First-principles data

HSEsol run on Cu₂HgSnSTe₃ [#8], at 1.5 GPa (remark: doubtful) finished: theoretical electronic band gap = 0.51 eV
PBEsol+DMFT run on Nb₂Pt [#140], biaxially strained by -1.6% in the (001) plane finished: theoretical electronic band gap = 0.00 eV; vs expt.: unstrained Nb2Pt (P42/mnm): band gap 0 eV (a metal, no gap)